First-principles data

DFT (LDA) gives a sheet of monoclinic Mo4ReS9Te in Cm (1 monolayer) (remark: doubtful: it includes the strain energy of another functional's geometry) a formation energy of -0.88 eV/atom.
PET-OMat-S (machine-learned potential) gives a CaGaLiN<sub>2</sub>(010) slab in P2<sub>1</sub>/c, no. 14 (t<sub>film</sub> = 10.3 Å) a surface energy of 1.23 J/m2.